First-principles data

compound & space group & system & functional & remark & energy of substitution [eV] \\
\hline
tetragonal SrHfO$_{3}$ & I4/mcm & substitutional Ru impurity at the Hf site (RuHf), site fraction 1/6 & r2SCAN & doubtful & 8.25 \\
Cu$_{2}$CdSnTe$_{4}$ & I-42m & substitutional Ta impurity at the Cu site (TaCu), site fraction 1/8 & BLYP & doubtful: it includes the strain energy of another functional's geometry & 1.15 \\
Al$_{4}$Zr$_{2}$C$_{5}$ & R-3m & substitutional F impurity at the C site (FC) (next to 3 Al and 3 Zr), site fraction 1/20 & HSE06 & - & -2.91 \\
Pt3B & P6322 & Se substituting for B, 1 in 6 & optPBE-vdW & doubtful & 1.98 \\